DFT results

## PtSeTe on ZrNBr
r2SCAN+rVV10 with HSE06 band edges results
remark: this method failed a lab check: barrier for holes
hole barrier from the lower sheet into the upper: -2.21 eV

## WSi2N4/PtSSe bilayer
r2SCAN+rVV10 with HSE06 band edges results
remark: this method failed a lab check: barrier for holes
hole barrier from the lower sheet into the upper: -0.279 eV

## HfSeS/hafnium disulfide bilayer
r2SCAN+rVV10 with HSE06 band edges results
remark: this method failed a lab check: barrier for holes
hole barrier from the lower sheet into the upper: -0.740 eV

## MoSTe/indium monoselenide bilayer
r2SCAN+rVV10 with HSE06 band edges results
remark: this method failed a lab check: barrier for holes
hole barrier from the lower sheet into the upper: -1.65 eV

## WSSe/MoTeSe bilayer
r2SCAN+rVV10 with HSE06 band edges results
remark: this method failed a lab check: barrier for holes
hole barrier from the lower sheet into the upper: -0.517 eV

## bismuth oxyiodide/tin monosulfide bilayer
r2SCAN+rVV10 with HSE06 band edges results
remark: this method failed a lab check: barrier for holes
hole barrier from the lower sheet into the upper: 1.70 eV

## HfSeS/PtSTe bilayer
r2SCAN+rVV10 with HSE06 band edges results
remark: this method failed a lab check: barrier for holes
hole barrier from the lower sheet into the upper: 1.04 eV

## platinum diselenide/tin monosulfide bilayer
r2SCAN+rVV10 with HSE06 band edges results
remark: this method failed a lab check: barrier for holes
hole barrier from the lower sheet into the upper: 0.508 eV

## ZrSe3 on GaSe
r2SCAN+rVV10 with HSE06 band edges results
remark: this method failed a lab check: barrier for holes
hole barrier from the lower sheet into the upper: -0.568 eV

## zirconium diselenide/PtSSe bilayer
r2SCAN+rVV10 with HSE06 band edges results
remark: this method failed a lab check: barrier for holes
hole barrier from the lower sheet into the upper: -0.0734 eV

## cadmium chloride/molybdenum ditelluride bilayer
r2SCAN+rVV10 with HSE06 band edges results
remark: this method failed a lab check: barrier for holes
hole barrier from the lower sheet into the upper: 3.86 eV

## bismuth triiodide/germanium selenide bilayer
r2SCAN+rVV10 with HSE06 band edges results
remark: this method failed a lab check: barrier for holes
hole barrier from the lower sheet into the upper: 1.79 eV

## platinum ditelluride/Mo0.5W0.5Se2 bilayer
r2SCAN+rVV10 with HSE06 band edges results
remark: this method failed a lab check: barrier for holes
hole barrier from the lower sheet into the upper: -0.889 eV

## CH/platinum disulfide bilayer
r2SCAN+rVV10 with HSE06 band edges results
remark: this method failed a lab check: barrier for holes
hole barrier from the lower sheet into the upper: -1.48 eV

## Sb2Te2Se/Bi2Te2Se bilayer
r2SCAN+rVV10 with HSE06 band edges results
remark: this method failed a lab check: barrier for holes
hole barrier from the lower sheet into the upper: -0.457 eV

## Mo0.25W0.75Se2/tungsten sulfoselenide bilayer
r2SCAN+rVV10 with HSE06 band edges results
remark: this method failed a lab check: barrier for holes
hole barrier from the lower sheet into the upper: -0.601 eV